Computed values

When hexagonal HfBe2 in P6/mmm, hexagonal (crystal structure from r2SCAN) is calculated with r2SCAN with spin–orbit coupling + Boltzmann transport with a constant mean free path (remark: not checked against measurements; the lattice has imaginary phonons at 295 K in one or more functionals), the Δρ⊥/ρ0 (orbital, averaged over three axes, Bλ = 100 T·nm) is 0.23 %, the Δρ⊥/ρ0 (orbital, averaged over three axes, Bλ = 1000 T·nm) is 10 %, the orbital contribution to the longitudinal magnetoresistance at Bλ = 100 T nm, averaged over x, y and z is 0.095 % and the orbital contribution to the longitudinal magnetoresistance at Bλ = 1000 T nm, averaged over x, y and z is 3.5 %.